Simulation summary

Q: What does HSE06 hybrid DFT give for a 2D sheet of Pt$_{3}$PdSe$_{8}$?
A: The length of lattice vector a is 7.375 Å and the thickness between the outermost atoms is 2.613 Å.

Task: estimate the r2SCAN meta-GGA result for Te incorporated on the P sublattice (site 3 of 8) in InGa$_{7}$P$_{8}$ [R3m] (1 out of 24).
Answer: length of lattice vector a 3.923 Å, c-axis length 76.75 Å, ⟨d$_{NN}$⟩ (dopant site, 4-fold coordination) 2.676 Å and volumetric strain based on volume per atom 1.869 %

Q: What does r2SCAN meta-GGA give for Cl incorporated on the O sublattice (3-fold site) in CaPt$_{2}$AuO$_{6}$ [C2/m] (1 out of 18)?
A: The length of lattice vector a is 7.269 Å, the b lattice parameter is 10.41 Å, the c-axis length is 3.393 Å, the ⟨d$_{NN}$⟩ (dopant site, 3-fold coordination) is 2.282 Å and the volumetric strain based on volume per atom is 4.202 %.

Task: estimate the r2SCAN meta-GGA result for Sn$_{3}$Ge$_{5}$Se$_{2}$Te$_{6}$ [Cm].
Answer: length of lattice vector a 7.863 Å, b lattice parameter 4.237 Å and c-axis length 27.80 Å

Q: What does DFT (PBEsol) give for Fe incorporated on the Co sublattice (site 1 of 3) in TiRu$_{2}$IrCo$_{4}$ [C2/m] (1 out of 16)?
A: The length of lattice vector a is 8.840 Å, the b lattice parameter is 5.144 Å, the c-axis length is 5.117 Å, the ⟨d$_{NN}$⟩ (dopant site, 12-fold coordination) is 2.570 Å and the volumetric strain based on volume per atom is 0.195 %.

Task: estimate the r2SCAN meta-GGA result for C substituting for O (site 3 of 3) in Ta2O5 [Pmmn] (5% C).
Answer: length of lattice vector a 3.882 Å, b lattice parameter 13.07 Å, c-axis length 3.862 Å, ⟨d$_{NN}$⟩ (dopant site, 3-fold coordination) 2.167 Å and volumetric strain based on volume per atom 1.351 %

Q: What does r2SCAN meta-GGA give for Bi incorporated on the Sb sublattice (4-fold site) in Sr$_{2}$MnRh$_{4}$Sb$_{3}$ [P$\bar{4}$m2] (Bi doping level: 16.7%) (remark: not the ground state)?
A: The length of lattice vector a is 4.407 Å, the c-axis length is 11.07 Å, the ⟨d$_{NN}$⟩ (dopant site, 4-fold coordination) is 2.707 Å and the volumetric strain based on volume per atom is 1.139 %.

Task: estimate the r2SCAN meta-GGA result for Sc$_{6}$AsS$_{5}$ [C2/m].
Answer: length of lattice vector a 6.439 Å, b lattice parameter 11.14 Å, c-axis length 6.440 Å, crystal density 3.849 g/cm^3, average distance from each atom to its closest neighbor 2.616 Å and lattice angle β of the conventional cell 109.5 deg

Task: estimate the r2SCAN meta-GGA result for HfZr$_{2}$N$_{2}$O$_{3}$ [Cm].
Answer: length of lattice vector a 10.60 Å, b lattice parameter 4.037 Å and c-axis length 10.59 Å

Q: What does r2SCAN meta-GGA give for Ti$_{3}$Ir$_{2}$CuGaAl$_{2}$ [Amm2]?
A: The length of lattice vector a is 2.987 Å, the b lattice parameter is 12.41 Å, the c-axis length is 7.186 Å, the crystal density is 8.920 g/cm^3, the average distance from each atom to its closest neighbor is 2.572 Å and the shortest interatomic contact is 2.470 Å.

Q: What does r2SCAN meta-GGA give for Ti3Co5B2 [P4/mbm]?
A: The length of lattice vector a is 8.353 Å and the c-axis length is 3.047 Å.
Measurements on it find a = 8.489, c = 3.038 Å (298 K).

Q: What does DFT (PBEsol) give for Fe$_{2}$CoGa [P4/mmm]?
A: The length of lattice vector a is 3.529 Å and the c-axis length is 3.693 Å.

Task: estimate the r2SCAN meta-GGA result for Ag incorporated on the Pt sublattice (site 1 of 4) in Pt$_{2}$Cu [P3m1] (1 out of 24).
Answer: length of lattice vector a 5.452 Å, c-axis length 6.648 Å, ⟨d$_{NN}$⟩ (dopant site, 12-fold coordination) 2.767 Å and volumetric strain based on volume per atom 0.281 %

Q: What does DFT (PBEsol) give for Sc$_{2}$Pt$_{9}$Bi [P4/mmm]?
A: The length of lattice vector a is 3.990 Å and the c-axis length is 12.09 Å.

Q: What does r2SCAN meta-GGA give for Pd incorporated on the Hf sublattice in Hf$_{2}$Ge [I4/mcm] (1 out of 16)?
A: The length of lattice vector a is 6.550 Å, the c-axis length is 5.316 Å, the ⟨d$_{NN}$⟩ (dopant site, 15-fold coordination) is 3.194 Å and the volumetric strain based on volume per atom is -0.963 %.

Q: What does r2SCAN meta-GGA give for CdHgOSe [Pca2$_{1}$]?
A: The length of lattice vector a is 6.702 Å, the b lattice parameter is 7.966 Å, the c-axis length is 6.433 Å, the crystal density is 7.890 g/cm^3, the average distance from each atom to its closest neighbor is 2.306 Å and the shortest interatomic contact is 2.195 Å.